First-principles data

Sr-terminated SrSnO3 (010) (orthorhombic perovskite type) with a Cu (001) overlayer; r2SCAN+rVV10; separation between the metal and substrate slabs 2.33 Å
Pt(111) on LiYF4(101) (scheelite structure); r2SCAN+rVV10 (remark: this method failed a lab check: a work of adhesion's change between two substrates); W_sep 0.48 J/m^2; W_ad (capped at 2γ_metal) 0.48 J/m^2; wetting angle θ 140 °
TiSi on Si(001), with segregated Sc; r²SCAN; interface energy E_int 1.19 J/m^2
CuGaTe2 (110) on top of Ba2OTe (001); r2SCAN+rVV10; W_sep 0.32 J/m^2; minimum distance across the interface d_min 2.71 Å; interface dipole potential step ΔV 0.97 eV
TaB2/GaAs (001) interface; r²SCAN; interface energy E_int 1.36 J/m^2
1T'-MoTe2 (001) on top of KO (111); r2SCAN+rVV10 (remark: this method failed a lab check: work of separation); W_sep 0.38 J/m^2
a-HfO2–Ag3Ni interface; r²SCAN (remark: a learned potential made the glass; this method failed a lab check: effective work function on HfO₂); effective metal work function 4.142 eV
WSi2 (101) (molybdenum disilicide type) with a Na (110) overlayer; r2SCAN+rVV10; W_sep 1.67 J/m^2; W_ad (capped at 2γ_metal) 0.53 J/m^2; wetting angle θ 0 °; separation between the metal and substrate slabs 2.03 Å
MoSi2 (101) (molybdenum disilicide type) with a W (110) overlayer; r2SCAN+rVV10; W_sep 4.60 J/m^2; W_ad (capped at 2γ_metal) 4.60 J/m^2; wetting angle θ 80 °; separation between the metal and substrate slabs 1.88 Å
NaNbCl6 homobilayer; r2SCAN+rVV10 (remark: this method failed a lab check: normal stiffness); k_n 32.0 GPa/nm
MoSi2N4 on PbFI; HSE06 with r2SCAN's spin-orbit shift; computed energy gap of the bottom layer 2.774 eV; computed energy gap of the top layer 2.396 eV
PdCu on H-terminated diamond(111); r²SCAN; interface energy E_int 0.53 J/m^2
LaPt2 (111) on top of cubic HfO2 (111); r2SCAN+rVV10 (remark: this method failed a lab check: work of separation); W_sep 1.44 J/m^2
MoSeTe/ZnPS3 bilayer; r2SCAN+rVV10 with HSE06 band edges (remark: this method failed a lab check: barrier for holes); valence band offset of the bottom layer with respect to the top layer -1.809 eV
InTaO4 (010) (wolframite type) with an Ag (111) overlayer; r2SCAN+rVV10 with HSE06 band edges; n-type barrier height 2.21 eV
MgTi2O5 (001) on top of SrTiO3 (100); r2SCAN+rVV10; W_sep 1.19 J/m^2; minimum distance across the interface d_min 1.95 Å; interface dipole potential step ΔV -1.39 eV